When Si(nPr)Cl3 adsorbed on amorphous SiO2 with 4.1 OH per nm² (adsorbed as the whole molecule, 0.69 per square nanometre) is calculated with r2SCAN+rVV10 (remark: one small patch, and a learned potential made the glass; the surface is metastable, as it has a lower form), the shortest hydrogen bond donated by surface O-H groups, H···Cl distance is 2.35 Å, the maximum change in Si–Cl bond length upon adsorption is 0.023 Å and the maximum change in Si–C bond length upon adsorption is -0.010 Å. We ran HSE06 (relaxed in HSE06) on one F atom replacing one O atom in a-InGaZnO4 cooled at a rate of 270 K ps⁻¹ (O site originally coordinated by three Zn (1.89, 1.95, 2.10 Å) and one In (2.17 Å), EF at the CBM, referenced to ½F2 and ½O2) (remark: a learned potential made the glass; not checked against measurements; one site in one model; includes a lasting rearrangement of the glass) and found that its E^f (q = -1) is -0.35 eV. When CH3F adsorbed on silicon (100)-(2×1) terminated with one Cl per dimer atom (adsorbed as the whole molecule, 0.85 per square nanometre) is calculated with r2SCAN+rVV10, the minimum nonbonded F(ads)···Cl(surf) distance is 3.19 Å, the maximum change in C–F bond length upon adsorption is 0.005 Å and the maximum change in C–H bond length upon adsorption is 0.001 Å. When a Si atom (bonded to N and 3 C) of intact adsorbed SiMe3(NMe2) on OH-terminated m-HfO2(-111) (terminal OH: 2.3 nm⁻², bridging OH: 2.3 nm⁻²) (adsorption density 0.76 nm⁻²) is calculated with HSE06 ΔSCF on r2SCAN+rVV10 geometries (remark: not checked against measurements), the chemical shift of the silicon 2p3/2 binding energy relative to Si with one N and 3 C neighbours in N,N-dimethyltrimethylsilylamine vapour is 0.07 eV.